Computed values

compound & symmetry & system & theory & median phonon mean free path for heat conduction [nm] & median group velocity of heat-carrying phonons [km/s] & median heat-carrier lifetime [ps] \\
\hline
Fe4 O11 Sr4 & Cmmm & at 600 K & r2SCAN+U & 4.4 & 3.0 & 1.4 \\
PdF2-type CoF2 & - & at 300 K & r2SCAN+U & 13 & 2.9 & 4.0 \\
Cd1 Li2 O4 Si1 & Pmn2_1 & at 600 K & DFT-r2SCAN & 25 & 2.6 & 8.6 \\
Ca1 Ge1 Mg1 & Pnma & at 600 K & DFT-r2SCAN & 12 & 3.0 & 4.3 \\
F1 O2 Ru1 & Pnna & at 600 K & DFT-r2SCAN & 20 & 2.4 & 7.2 \\
Al2 O3 & Pna2_1 & at 600 K & DFT-r2SCAN & 13 & 5.1 & 2.2 \\
L12 TiRh3 & - & at 600 K & DFT-r2SCAN & 9.9 & 2.3 & 5.0 \\
Bi1 Ca2 N1 Zn1 & P4/mmm & at 600 K & DFT-r2SCAN & 4.9 & 2.0 & 3.0 \\